Calculated properties

r2SCAN+rVV10 gives TiWSi$_{2}$O$_{8}$ (Imm2) a calculated electronic band gap of 0.25 eV.

HSE06 gives MoRhCu (Imm2) a calculated electronic band gap of 0.00 eV.

DSH predicts that CdZn$_{4}$S$_{3}$Se$_{2}$ (R3m) has a calculated electronic band gap of 2.81 eV.

DD-r2SCANH predicts that Ca$_{3}$S$_{2}$Te (P$\bar{3}$m1) (-2.25% equibiaxial strain in (0001), other strain components zero) has a calculated electronic band gap of 2.25 eV.

r2SCAN+SOC gives YTi$_{3}$ (Cmcm) a calculated electronic band gap of 0.00 eV.

rev-vdW-DF2 gives 3R-WS$_{2}$ (+2.4% strain along [1$\bar{1}$00], no Poisson relaxation) a calculated electronic band gap of 0.96 eV. Measurements on unstrained WS2 (3R, R3m) find an optical gap of 2.07 eV.

M06 gives InAl$_{3}$AsSb$_{3}$ (Cm) ((001)-plane biaxial strain: +3%) a calculated electronic band gap of 1.13 eV.

HSE06 predicts that Pb$_{2}$HgSSe$_{2}$ (P3m1) (fixed Cd$_{2}$HgSSe$_{2}$ cell) (remark: doubtful: a control may not isolate what it is meant to, or may not be quite as described) has a calculated electronic band gap of 0.70 eV.

CAM-B3LYP predicts that GaAlN$_{2}$ (R$\bar{3}$m) has a calculated electronic band gap of 6.80 eV.

GW (G₀W₀@HSE06) gives MgCd$_{2}$ZnO$_{4}$ (Imma) a calculated electronic band gap of 2.19 eV.

HISS+SOC gives Au3Ga2 (P-3m1) a calculated electronic band gap of 0.00 eV.

r2SCAN gives Sr3BaS4 (P4/mmm) a calculated electronic band gap of 2.74 eV.